Calculated properties

[MACE-MPA-0 (machine-learned potential)] Ba2FeInO6 (Fm-3m) (remark: not the ground state; without LO-TO splitting): top zone-centre optical mode = 552 cm⁻¹
[PET-OMAD-S (machine-learned potential)] GaAlAsBi (Pmc21): lowest Γ-point phonon frequency excluding acoustic modes (imaginary reported as negative) = 34.56 cm⁻¹, isotropic average of the lattice thermal conductivity tensor at 300 K = 6.823 W/m·K, directionally averaged lattice thermal conductivity at 300 K without isotope scattering = 6.849 W/m·K
[DFT-LDA] infinite-layer CaCuO2, -1.5% [110] uniaxial strain: electronic density of states near the Fermi level (within about 0.2 eV) = 0.169 states/eV per atom, average Fermi velocity = 6.828 10⁵ m/s, ΔE vs. the undeformed cell = 2.769 meV per atom, σ (uniaxial, tension positive) = -5.172 GPa
[DFT-LDA] MgCd3Se2Te2 (Cmm2): effective mass of electrons = 0.08 m_0
[DFT-LDA] B2 CoAl (Pm-3m), +2.4% shear strain between [110] and [001]: electronic density of states near the Fermi level (within about 0.2 eV) = 0.505 states/eV per atom, average Fermi velocity = 3.083 10⁵ m/s, ΔE vs. the undeformed cell = 3.207 meV per atom, shearing stress (τ) = 3.925 GPa
[GGA-PBEsol] SrInCuS3 (Cmcm): Debye temperature from elastic wave velocities = 247.9 K
[GGA-PBEsol] BaSrSn2N4 (I-4), -1% [110] uniaxial strain (remark: without LO-TO splitting): top zone-centre optical mode = 655 cm⁻¹
[optB88-vdW] TaTi2Co9 (P-3m1) (remark: doubtful: it includes the strain energy of another functional's geometry): energy of mixing ΔE_mix (reference states: TiCo3 and TaCo3, both in space group Pm-3m) = -5.420 meV per atom
[GGA-PBEsol] Lu2Tl2SSe3 (P3m1): static ε_r = 23.1
[rVV10] Hf3Se2 (I4/mmm): lowest Γ-point phonon frequency excluding acoustic modes (imaginary reported as negative) = 70.05 cm⁻¹
[LC-ωPBE+SOC] InAlAsP (P2221): volume per atom = 23.2 Å^3/atom
[PBEsol+DMFT] LiMnBr4 (I-4): largest paramagnetic-state d-shell local moment at long times = 4.111 μB, max. d-shell μ_inst = 4.204 μB